## NbS [P3m1]
TASK results
electronic density of states near the Fermi level (within about 0.4 eV): 0.541 states/eV per atom

## Hf4Zr3Ti3CuRh [R3m]
SOGGA results
electronic density of states near the Fermi level (within about 0.4 eV): 1.181 states/eV per atom

## TiNb3Co7Cu [R3m]
r2SCAN+rVV10 results
electronic density of states near the Fermi level (within about 0.4 eV): 1.278 states/eV per atom

## TiW [R3], Sc substituting for Ti (12-fold site), 1 in 16
PBEsol results
electronic density of states near the Fermi level (within about 0.4 eV): 1.053 states/eV per atom

## ScFe4Ga [F-43m], W atom occupying a Sc lattice site (W_Sc), 1/4 substitution
r2SCAN+rVV10 results
electronic density of states near the Fermi level (within about 0.4 eV): 0.770 states/eV per atom
spin polarisation of the electronic states near the Fermi level: -24.13 %
net spin magnetic moment per cell: 33.71 Bohr magnetons
maximum site-projected spin moment: 2.509 Bohr magnetons

## CaAuBi [Cmc2_1], neutral missing Ca atom (V_Ca), supercell of 24 atoms
r2SCAN results
remark: doubtful: the average over energy may be far from the value at the Fermi level itself, and can even change the other way
electronic density of states near the Fermi level (within about 0.4 eV): 0.235 states/eV per atom

## HfMn2Al4 [I4/mmm]
r2SCAN results
electronic density of states near the Fermi level (within about 0.4 eV): 0.447 states/eV per atom
spin polarisation of the electronic states near the Fermi level: -18.38 %
maximum site-projected spin moment: 3.002 Bohr magnetons

## Hf3ZrO [Pm-3m]
LDA results
electronic density of states near the Fermi level (within about 0.4 eV): 0.786 states/eV per atom

## Zr3S2Te2Se2 [P1]
rev-vdW-DF2 results
electronic density of states near the Fermi level (within about 0.4 eV): 0.182 states/eV per atom
Zr3S2Se4–Zr3S2Te4 mixing energy (R3 endmembers as reference): 9.312 meV per atom

## AgCu2TiS4 [I-42m]
optPBE-vdW results
electronic density of states near the Fermi level (within about 0.4 eV): 0.660 states/eV per atom

## Ni6In2SnSb [Pmm2], neutral missing Ni atom (V_Ni) (next to 2 In, 6 Ni, 2 Sb and 1 Sn), supercell of 30 atoms
OFR2 results
electronic density of states near the Fermi level (within about 0.4 eV): 0.610 states/eV per atom

## Hf2S [P6_3/mmc], Mg atom occupying a Hf lattice site (Mg_Hf), 1/16 substitution
r2SCAN+rVV10 results
electronic density of states near the Fermi level (within about 0.4 eV): 0.300 states/eV per atom

## Ba2MgZn3Si4 [P-4m2], Pb atom occupying a Si lattice site (Pb_Si) (site 1 of 3), with 5% lead
PBEsol results
remark: doubtful
electronic density of states near the Fermi level (within about 0.4 eV): 0.214 states/eV per atom

## MgAu5Cu4 [P4/mmm], neutral missing Cu atom (V_Cu) (next to 8 Au and 6 Cu), supercell of 40 atoms
optB88-vdW results
electronic density of states near the Fermi level (within about 0.4 eV): 0.292 states/eV per atom

## YCoC [P4_2/mmc], N atom occupying a C lattice site (N_C), 1/8 substitution
HSE06 results
electronic density of states near the Fermi level (within about 0.4 eV): 0.159 states/eV per atom
spin polarisation of the electronic states near the Fermi level: -14.56 %
maximum site-projected spin moment: 1.960 Bohr magnetons

## delta3-MoN
HSEsol results
electronic density of states near the Fermi level (within about 0.4 eV): 0.262 states/eV per atom

## TiIrSi [Pnma]
v2-sregTM results
remark: doubtful: the average over energy may be far from the value at the Fermi level itself, and can even change the other way
electronic density of states near the Fermi level (within about 0.4 eV): 0.631 states/eV per atom

## Mg3RuZn8 [P3m1]
HSE06 results
electronic density of states near the Fermi level (within about 0.4 eV): 0.200 states/eV per atom

## W2B3 [Imm2]
rev-vdW-DF2 results
electronic density of states near the Fermi level (within about 0.4 eV): 0.272 states/eV per atom

## ZrTiSe4 [P2/m]
optPBE-vdW results
electronic density of states near the Fermi level (within about 0.4 eV): 0.295 states/eV per atom

## LaRu2Zn2C [P4/mmm], Si atom occupying a C lattice site (Si_C), 1/4 substitution
PBEsol results
electronic density of states near the Fermi level (within about 0.4 eV): 0.461 states/eV per atom

## Zr5Si2As [Fmmm]
r2SCAN results
electronic density of states near the Fermi level (within about 0.4 eV): 0.775 states/eV per atom

## SrNiCuSi [P-6m2]
r2SCAN results
electronic density of states near the Fermi level (within about 0.4 eV): 0.463 states/eV per atom

## Ca2MgAg4Al3 [P-4m2], Ga atom occupying a Mg lattice site (Ga_Mg), 1/4 substitution
LDA results
electronic density of states near the Fermi level (within about 0.4 eV): 0.518 states/eV per atom

## Au4In5Sn3 [I-42m]
r2SCAN+SOC results
electronic density of states near the Fermi level (within about 0.4 eV): 0.311 states/eV per atom

## YPdAu4 [R3m]
r2SCAN+SOC results
electronic density of states near the Fermi level (within about 0.4 eV): 0.414 states/eV per atom

## CrCoGe [P6_3/mmc], As atom occupying a Ge lattice site (As_Ge), 1/12 substitution
r2SCAN results
electronic density of states near the Fermi level (within about 0.4 eV): 0.566 states/eV per atom
spin polarisation of the electronic states near the Fermi level: 23.23 %
net spin magnetic moment per cell: 40.47 Bohr magnetons
maximum site-projected spin moment: 2.932 Bohr magnetons

## Ti2MoPd [P4/mmm]
HSE06 results
electronic density of states near the Fermi level (within about 0.4 eV): 0.495 states/eV per atom

## 1T-TiSe2, As atom occupying a Ti lattice site (As_Ti), 1/9 substitution
rVV10 results
electronic density of states near the Fermi level (within about 0.4 eV): 0.306 states/eV per atom

## A15 Ti3Pt
vdW-DF-cx results
electronic density of states near the Fermi level (within about 0.4 eV): 1.220 states/eV per atom

## CaCu7O12 [Im-3], neutral missing Cu atom (V_Cu) (6-fold site), supercell of 40 atoms
SOGGA results
electronic density of states near the Fermi level (within about 0.4 eV): 0.716 states/eV per atom

## Y2Pt2In3 [C2/m], neutral In-on-Pt antisite (In_Pt), supercell of 28 atoms
r2SCAN results
electronic density of states near the Fermi level (within about 0.4 eV): 0.523 states/eV per atom